Calculated properties

RPBE at r2SCAN's lattice predicts that the B_i defect in low quartz (silica) (charge state +1, C1 symmetry) (remark: the structure may be metastable in r2SCAN) has an average distance between the defect B atom and 2 neighboring O atoms of 1.319 Å.